First-principles data

| compound | system | method | remark | initial-state O 1s binding-energy shift caused by the defect (one atom 4.3 Å from the defect's centre) [eV] | initial-state O 1s binding-energy shift caused by the defect (one atom 4.4 Å from the defect's centre, the lower in value of 2 sorts there) [eV] | initial-state O 1s binding-energy shift caused by the defect (one atom 4.4 Å from the defect's centre, the higher in value of 2 sorts there) [eV] | initial-state Si 2p binding-energy shift caused by the defect (one atom 4.5 Å from the defect's centre) [eV] | initial-state Si 2p binding-energy shift caused by the defect (one atom 4.9 Å from the defect's centre) [eV] |
|---|---|---|---|---|---|---|---|---|
| SiO₂/Si(001) interface | Si dangling bond (backed by three Si, a model of the Pb1 centre) with added SH (charge 0; 0.4 Å into the amorphous SiO2 from the interface; nearest its centre are S at 0.8 Å, H at 1.2 Å and Si at 1.6 Å) in a stack | PBEsol on HSE06 geometries | atoms' shifts narrowly missed their lab check; one small model of the interface | 0.00 | 0.02 | 0.08 | 0.07 | 0.01 |